Relaxed structures from a DFT study of the reaction GaCl3(g) → GaCl2* + Cl* (dissociative adsorption; GaCl2 goes to the As atom and Cl to the Ga atom) at two bonded surface atoms (bare Ga and bare As) on clean GaAs(110)

They can include metastable forms and reference structures, such as a clean host or a free molecule. Learned potentials proposed many of the starting structures, and made any amorphous part.

A slab (As30Cl3Ga31H12), relaxed in r2SCAN+rVV10 with the first 24 atoms held:
76
Lattice="11.9806 0 0 0 11.2954 0 0 0 25" pbc="T T F"
H 0 0.529 6.033
H 3.994 0.529 6.033
H 7.987 0.529 6.033
H 1.997 3.73 6
H 5.99 3.73 6
H 9.984 3.73 6
H 0 6.176 6.033
H 3.994 6.176 6.033
H 7.987 6.176 6.033
H 1.997 9.378 6
H 5.99 9.378 6
H 9.984 9.378 6
As 0 1.412 7.282
As 3.994 1.412 7.282
As 7.987 1.412 7.282
Ga 1.997 2.824 7.282
Ga 5.99 2.824 7.282
Ga 9.984 2.824 7.282
As 0 7.06 7.282
As 3.994 7.06 7.282
As 7.987 7.06 7.282
Ga 1.997 8.472 7.282
Ga 5.99 8.472 7.282
Ga 9.984 8.472 7.282
Ga 3.994 5.577 9.246
Ga 7.993 5.579 9.247
Ga 11.975 5.579 9.247
Ga 0 11.216 9.241
Ga 3.994 11.208 9.221
Ga 7.987 11.216 9.241
As 1.993 4.168 9.289
As 5.994 4.168 9.288
As 9.984 4.159 9.293
As 1.996 9.801 9.296
As 5.992 9.801 9.296
As 9.984 9.806 9.297
As 3.994 1.337 11.219
Ga 1.978 2.736 11.248
Ga 6.009 2.737 11.248
As 7.995 1.312 11.271
As 11.973 1.311 11.272
Ga 9.984 2.75 11.272
As 3.994 6.955 11.273
As 7.994 6.965 11.273
As 11.974 6.965 11.273
Ga 1.993 8.374 11.265
Ga 5.995 8.374 11.266
Ga 9.984 8.396 11.278
As 1.992 4.197 13.228
As 5.996 4.197 13.228
Ga 3.994 11.145 13.163
As 9.984 4.205 13.256
As 1.988 9.777 13.258
As 5.999 9.777 13.258
As 9.984 9.815 13.291
Ga 0.013 11.224 13.329
Ga 7.974 11.224 13.328
Ga 0 5.643 13.37
Ga 3.994 5.628 13.369
Ga 7.988 5.643 13.371
Ga 1.817 2.421 14.815
Ga 6.168 2.42 14.815
Ga 9.984 2.379 14.812
Ga 9.984 7.981 14.884
Ga 2.043 8.124 15.059
Ga 5.944 8.124 15.059
As 3.993 1.329 15.171
As 8.035 1.128 15.521
As 11.933 1.128 15.522
As 0.019 6.822 15.519
As 3.994 6.753 15.499
As 7.968 6.823 15.519
Cl 2.187 9.693 16.994
Cl 5.802 9.693 16.993
Ga 3.994 11.068 17.021
Cl 3.996 0.715 18.941
